Relaxed structures from a DFT study of Bi on Si's site in Si2N2O (Cmc21)

They can include metastable forms and reference structures, such as a clean host or a free molecule. Learned potentials proposed many of the starting structures, and made any amorphous part.

A periodic cell (BiN64O32Si63, charge -2, net moment 1 μB), relaxed in HSE06:
160
Lattice="4.4423 8.2515 -9.7118 -4.4423 -8.2515 -9.7118 -13.327 -2.7505 0" pbc="T T T"
N -1.943 -0.716 -18.666
Si -11.763 -3.572 -16.999
Si -10.431 -0.814 -17.009
Si -7.301 -0.816 -17
Si -1.59 -0.838 -16.987
O -13.337 -3.895 -16.763
O -8.874 -1.164 -16.739
N -11.405 -2.035 -16.287
N -6.403 -2.084 -16.226
N -2.505 -2.095 -16.243
N -1.987 0.646 -16.229
N -6.891 0.662 -16.219
Si -10.512 -4.692 -14.567
Si -11.801 -1.891 -14.622
Si -6.041 -1.936 -14.553
Si -2.888 -1.94 -14.576
Si -10.428 0.832 -14.572
Si -7.286 0.823 -14.573
Si -1.612 0.831 -14.573
Si -7.361 -4.667 -14.535
O -0.042 1.191 -14.36
O -8.935 -4.344 -14.321
O -4.462 -1.658 -14.324
O -8.861 1.136 -14.302
N -10.805 -6.261 -13.914
N -11.484 -3.415 -13.924
N -6.451 -3.423 -13.769
N -2.487 -3.436 -13.813
N -10.851 -0.673 -13.842
N -6.926 -0.68 -13.79
N -2.012 -0.672 -13.818
N -6.387 2.077 -13.808
N -2.529 2.057 -13.784
Si -10.521 -6.336 -12.197
Si -11.866 -3.568 -12.246
Si -10.488 -0.843 -12.163
Si -7.349 -6.293 -12.062
Si -6.03 -3.581 -12.102
Si -2.876 -3.591 -12.142
Si -7.32 -0.845 -12.126
Si -1.66 -0.811 -12.148
Si -6.054 1.924 -12.138
Si -2.915 1.927 -12.125
Si -1.568 4.661 -12.126
Si 1.582 4.671 -12.148
O -8.922 -6.608 -11.929
O -4.451 -3.921 -11.939
O -13.428 -3.819 -11.944
O -8.903 -1.163 -11.939
O -4.485 1.636 -11.87
O 0.01 4.343 -11.905
N -11.011 -4.849 -11.693
N -15.286 -7.58 -11.383
N -11.38 -7.604 -11.402
N -6.353 -2.059 -11.359
N -2.505 -2.09 -11.379
N -11.485 -2.043 -11.449
N -10.814 0.683 -11.4
N -6.958 0.668 -11.378
N -2.054 0.665 -11.357
N -6.437 3.419 -11.372
N -2.492 3.42 -11.365
N 1.941 6.179 -11.383
N -6.938 -4.793 -11.259
Bi -9.746 -4.039 -10.047
Si -16.158 -10.184 -9.715
Si -5.977 -7.469 -9.698
Si -14.88 -7.408 -9.717
Si -11.704 -7.387 -9.699
Si -11.845 -1.892 -9.736
Si -5.855 -1.903 -9.707
Si -2.814 -1.883 -9.698
Si -10.459 0.815 -9.719
Si -7.307 0.782 -9.701
Si -1.602 0.856 -9.71
Si -6.031 3.555 -9.71
Si -2.887 3.571 -9.698
Si -1.599 6.318 -9.701
Si 1.558 6.314 -9.711
O -0.069 1.328 -9.563
O -4.404 -7.159 -9.5
O -13.319 -7.109 -9.508
Si -7.003 -4.63 -9.494
O -4.338 -1.353 -9.52
O -8.88 1.102 -9.454
O -4.461 3.896 -9.491
O -0.014 6.619 -9.466
N -11.429 -8.978 -8.969
N -15.26 -8.922 -8.965
N -5.816 -3.465 -8.993
N -10.874 -0.668 -8.972
N -6.907 -0.74 -8.968
N -6.392 2.042 -8.958
N -6.924 4.811 -8.954
N 1.945 4.809 -8.963
N -10.778 -6.264 -8.948
N -6.793 -6.222 -8.903
N -2.494 -3.41 -8.946
N -11.553 -3.345 -8.942
N -1.853 -0.666 -8.937
N -2.554 2.063 -8.93
N -1.957 4.799 -8.942
O -8.138 -4.072 -8.496
Si -10.439 -6.316 -7.35
Si -7.298 -6.297 -7.266
Si -11.764 -3.581 -7.303
Si -5.891 -3.593 -7.256
Si -2.813 -3.551 -7.259
Si -10.481 -0.851 -7.305
Si -7.323 -0.884 -7.309
Si -6.041 1.905 -7.277
Si -2.903 1.928 -7.256
Si -1.591 4.664 -7.268
Si 1.561 4.651 -7.292
Si -1.536 -0.791 -7.249
O -8.902 -1.16 -7.084
O -8.856 -6.586 -6.974
O -4.469 1.594 -7.011
O -0.014 4.335 -7.045
O -13.326 -3.867 -6.914
O -4.339 -3.866 -6.84
N -6.966 0.638 -6.57
N -15.198 -7.547 -6.542
N -6.731 -4.882 -6.45
N -10.851 -4.823 -6.535
N -11.379 -2.07 -6.507
N -6.387 -2.1 -6.531
N -2.468 -2.035 -6.519
N -10.845 0.664 -6.536
N -1.962 0.709 -6.495
N -6.409 3.424 -6.546
N -2.524 3.434 -6.497
Si -10.445 -4.677 -4.889
Si -7.281 -4.687 -4.855
Si -11.759 -1.933 -4.852
Si -6.021 -1.948 -4.856
Si -2.872 -1.913 -4.856
Si -10.466 0.813 -4.866
Si -7.322 0.778 -4.896
Si -1.589 0.857 -4.817
O -8.864 -4.354 -4.668
O -4.448 -1.615 -4.617
O -8.891 1.116 -4.642
O -0.007 1.139 -4.585
N -11.363 -3.436 -4.094
N -6.386 -3.443 -4.076
N -2.47 -3.419 -4.105
N -10.85 -0.68 -4.093
N -6.959 -0.72 -4.115
N -1.981 -0.658 -4.083
N -2.495 2.105 -4.035
Si -11.763 -3.577 -2.434
Si -10.453 -0.831 -2.431
Si -7.313 -0.84 -2.428
Si -1.596 -0.812 -2.421
O -13.344 -3.868 -2.199
O -8.889 -1.173 -2.206
N -11.36 -2.081 -1.674
N -6.395 -2.091 -1.666
N -1.974 0.683 -1.645

A periodic cell (BiN64O32Si63, charge -3), relaxed in HSE06:
160
Lattice="4.4423 8.2515 -9.7118 -4.4423 -8.2515 -9.7118 -13.327 -2.7505 0" pbc="T T T"
N -1.875 -0.74 -18.709
Si -11.774 -3.553 -17.007
Si -10.425 -0.81 -17.016
Si -7.291 -0.788 -17.019
Si -1.606 -0.764 -17.006
O -13.343 -3.845 -16.755
O -8.861 -1.165 -16.781
N -2.486 -2.071 -16.268
N -11.376 -2.037 -16.276
N -6.376 -2.047 -16.253
N -6.977 0.718 -16.264
N -2.04 0.71 -16.289
Si -1.623 0.866 -14.653
Si -10.472 -4.663 -14.58
Si -7.315 -4.663 -14.566
Si -11.796 -1.903 -14.608
Si -6.004 -1.917 -14.578
Si -2.851 -1.904 -14.598
Si -10.448 0.821 -14.572
Si -7.307 0.843 -14.594
O -8.892 -4.33 -14.36
O -0.036 1.184 -14.395
O -4.429 -1.624 -14.34
O -8.882 1.125 -14.292
N -10.782 -6.217 -13.896
N -11.423 -3.408 -13.878
N -6.383 -3.423 -13.821
N -2.438 -3.402 -13.831
N -10.855 -0.682 -13.823
N -6.918 -0.668 -13.824
N -1.962 -0.648 -13.845
N -6.402 2.098 -13.83
N -2.51 2.066 -13.779
Si -10.396 -6.309 -12.2
Si -11.757 -3.579 -12.179
Si -2.803 -3.549 -12.156
Si -7.305 -0.849 -12.155
Si -1.58 -0.79 -12.178
Si -6.044 1.932 -12.162
Si 1.58 4.655 -12.156
Si -7.241 -6.321 -12.138
Si -5.967 -3.607 -12.145
Si -10.478 -0.861 -12.142
Si -2.902 1.928 -12.138
Si -1.571 4.676 -12.125
O -8.822 -6.661 -11.976
O -13.342 -3.841 -11.963
O -4.371 -3.834 -11.952
O -8.887 -1.178 -11.934
O -4.478 1.635 -11.892
O 0.006 4.349 -11.909
N -10.783 -4.802 -11.611
N -15.22 -7.551 -11.395
N -11.309 -7.556 -11.413
N -6.745 -4.889 -11.387
N -11.408 -2.077 -11.371
N -6.364 -2.08 -11.402
N -2.43 -2.057 -11.389
N -10.822 0.664 -11.399
N -6.951 0.673 -11.402
N -2.047 0.66 -11.378
N -6.408 3.427 -11.381
N -2.504 3.436 -11.372
N 1.975 6.155 -11.408
O -0.138 1.579 -9.752
Si -16.14 -10.161 -9.728
Si -5.952 -7.476 -9.744
Si -14.805 -7.391 -9.729
Si -11.624 -7.339 -9.721
Bi -9.779 -4.161 -9.73
Si -5.945 -1.962 -9.729
Si -11.981 -1.871 -9.699
Si -2.793 -1.881 -9.719
Si -10.467 0.783 -9.717
Si -7.303 0.794 -9.723
Si -1.605 0.9 -9.734
Si -6.025 3.575 -9.716
Si -2.89 3.599 -9.707
Si -1.551 6.347 -9.71
Si 1.61 6.307 -9.731
Si -7.329 -4.753 -9.627
O -13.236 -7.086 -9.508
O -4.379 -7.129 -9.524
O -4.374 -1.562 -9.514
O -8.883 1.079 -9.474
O -4.461 3.936 -9.486
O 0.034 6.621 -9.487
N -15.221 -8.905 -8.981
N -11.345 -8.911 -8.974
N -6.843 -6.292 -8.994
N -10.658 -6.187 -8.978
N -6.265 -3.459 -8.985
N -2.398 -3.392 -8.969
N -10.891 -0.703 -8.964
N -6.894 -0.711 -8.98
N -6.398 2.061 -8.968
N -2.593 2.081 -8.951
N -6.923 4.829 -8.962
N -1.951 4.834 -8.959
N 1.956 4.794 -8.975
N -12.171 -3.265 -8.859
N -1.881 -0.625 -8.938
O -8.305 -4.731 -8.06
Si -7.485 -6.123 -7.377
Si -10.419 -6.281 -7.312
Si -5.968 -3.615 -7.29
Si -11.943 -3.54 -7.268
Si -2.819 -3.549 -7.31
Si -10.487 -0.855 -7.303
Si -7.311 -0.865 -7.315
Si -6.042 1.926 -7.287
Si -2.905 1.949 -7.275
Si -1.571 4.692 -7.288
Si 1.583 4.673 -7.3
Si -1.56 -0.793 -7.245
O -4.372 -3.86 -7.086
O -8.895 -1.152 -7.107
O 0.003 4.357 -7.06
O -4.472 1.622 -7.012
O -8.926 -6.747 -6.815
O -13.424 -3.91 -6.653
N -10.907 -4.782 -6.564
N -2.538 -2.035 -6.551
N -6.952 0.656 -6.568
N -15.224 -7.549 -6.544
N -11.383 -2.058 -6.491
N -6.394 -2.095 -6.534
N -10.825 0.677 -6.543
N -1.96 0.726 -6.531
N -6.417 3.441 -6.55
N -2.509 3.459 -6.536
N -6.625 -4.91 -6.389
Si -10.443 -4.656 -4.925
Si -7.26 -4.69 -4.857
Si -6.026 -1.942 -4.862
Si -2.881 -1.925 -4.876
Si -10.437 0.837 -4.878
Si -7.291 0.811 -4.89
Si -1.561 0.835 -4.862
Si -11.736 -1.914 -4.842
O -8.856 -4.363 -4.718
O -4.452 -1.623 -4.615
O -8.862 1.138 -4.645
O 0.011 1.137 -4.58
N -11.318 -3.411 -4.095
N -6.41 -3.416 -4.062
N -2.493 -3.434 -4.119
N -10.822 -0.655 -4.095
N -6.928 -0.686 -4.114
N -1.96 -0.683 -4.125
N -2.477 2.079 -4.124
Si -1.556 -0.848 -2.463
Si -11.728 -3.569 -2.446
Si -10.417 -0.809 -2.437
Si -7.27 -0.801 -2.428
O -13.302 -3.91 -2.244
O -8.846 -1.13 -2.2
N -11.324 -2.068 -1.685
N -6.368 -2.062 -1.667
N -1.903 0.638 -1.707
